Calculated properties

crystal & space group & case & method & remark & result \\
\hline
KAlSb$_4$ & Pnma, orthorhombic & (203) surface & r²SCAN+rVV10 & may be polar & E$_{surf}$ 0.58 J m⁻² \\
VMn$_2$Co$_3$Ge$_2$P & Amm2, orthorhombic & - & phonons alone in PBEsol, with the spins held in order, at 300 K & - & electron-phonon resistivity ρ$_e$-ph at T = 300 K 104.54 uOhm cm; mean free path of conduction electrons at 300 K limited by lattice vibrations alone 2.8 nm \\
BeGa$_2$GeN$_4$ & Pmn2$_1$, orthorhombic & - & Boltzmann equation in r²SCAN & - & relative coherence contribution to the lattice thermal conductivity at 300 K (BTE, r2SCAN) 0.24 %; κ$_{ph}$ anisotropy ratio (max/min, 300 K, r2SCAN-BTE) 1.08; lattice thermal conductivity along the least conductive direction at 300 K (BTE, r2SCAN) 62.58 W m⁻¹ K⁻¹; average frequency-normalised phonon linewidth at 300 K (Boltzmann transport, r2SCAN) 0.30 %; isotropic average of the lattice thermal conductivity at 300 K at the r2SCAN level 65.9 W m⁻¹ K⁻¹ \\
MgSnAsP & I212121 & - & r²SCANh & - & E$_{form}$ -0.42 eV atom⁻¹ \\
Cs$_4$K$_3$GaAs$_2$ & C2/m, monoclinic & - & r2SCAN & - & net magnetization 0.00 μB/atom \\
WIrGa & F-43m & - & r2SCAN & - & D$_{calc}$ 14.39 g/cm^3; energy relative to the most stable decomposition products 102 meV per atom; atomization energy per atom 6.23 eV atom⁻¹ \\
TlAgTe & Pnma & (001) surface & r²SCAN+rVV10 & - & E$_{surf}$ 0.46 J m⁻² \\
RhAsTe & P2$_1$3, cubic & - & r2SCAN & - & modulus of rigidity (G) 84 GPa; Young's modulus E 208 GPa \\
ErBO$_3$ & R-3c, rhombohedral & - & r2SCAN & - & modulus of rigidity (G) 66 GPa; Young's modulus E 174 GPa \\
Cs2RbGaOS2 & P21/c & - & r2SCAN & - & average volume per atom 31.4 Å³ per atom \\
Pt$_2$TiO$_6$ & C2/m, monoclinic & - & r2SCAN & - & net magnetization 0.00 μB/atom \\
Ti$_5$Pt$_5$AlGe$_2$Si$_2$ & I-4m2, tetragonal & - & r2SCAN & the magnetic order is undecided & net magnetization 0.04 μB/atom \\
CaRh$_3$Ga$_2$ & P6/mmm, hexagonal & - & r2SCAN & - & e-ph-limited resistivity at 300 K, minimised over current direction 8.35 uOhm cm; ratio of the resistivity along the least conductive direction to that along the most conductive 8.73; ρ$_{ph}$(77 K) from Ziman's formula with r2SCAN 4.22 uOhm cm; r2SCAN phonon-limited TCR at 300 K 0.346 % per K; τ$_{Drude}$ (300 K, r2SCAN) 8.5 fs; plasma energy ħω_p (r2SCAN) 5.32 eV \\
Ga$_4$SnO$_8$ & C2/m, monoclinic & - & r2SCAN & - & calculated energy band gap 2.90 eV \\
MoAlB$_4$ & P6/mmm, hexagonal & - & r2SCAN & - & D$_{calc}$ 5.36 g/cm^3; energy relative to the most stable decomposition products 85 meV per atom; atomization energy per atom 5.84 eV atom⁻¹; total DOS at the Fermi energy 0.38 per eV per atom \\
Nb4C3N & R-3m & - & r2SCAN & - & modulus of rigidity (G) 191 GPa; Young's modulus E 474 GPa \\
Zr$_2$Nb$_4$In & Cmmm, orthorhombic & - & r²SCAN+rVV10 & - & modulus of rigidity (G) 19 GPa; Young's modulus E 53 GPa \\
Re$_4$Co$_3$Ru & P-6m2, hexagonal & - & r2SCAN & - & largest atom-resolved magnetic moment 1.46 μB; magnetic polarization J 0.00 T; absolute value of the spin polarization at E$_F$ 0.00 %; E(lowest non-FM order) − E(FM) -12 meV per magnetic atom \\
Lu$_4$C$_3$ & I-43d, cubic & temperature: 300 & r2SCAN & - & lattice thermal conductivity κ$_L$ in the c direction at 300 K from the phonon BTE with the r2SCAN functional 5.25 W m⁻¹ K⁻¹ \\
Li5AsO5 & C2/m & - & DD-r²SCANH with spin-orbit coupling & - & difference between the lowest direct and fundamental band gaps (E$_{dir}$ − E$_g$) in DD-r2SCANH 0.32 eV \\
MgGa$_{11}$Nb$_3$O$_{24}$ & Cm, monoclinic & - & r2SCAN & without LO-TO splitting & maximum zone-center phonon frequency (no LO-TO splitting) 828 1/cm \\
Zn2BiSb3 & P41 & - & r²SCAN+rVV10 & - & average volume per atom 31.5 Å³ per atom \\
Y2WMoB8 & Pmc21 & - & r2SCAN & - & E$_{form}$ -0.66 eV atom⁻¹ \\
MgNiAl$_2$ & Cmcm, orthorhombic & - & r2SCAN & - & D$_{calc}$ 3.66 g/cm^3; energy relative to the most stable decomposition products 39 meV per atom; atomization energy per atom 3.76 eV atom⁻¹; total DOS at the Fermi energy 0.33 per eV per atom \\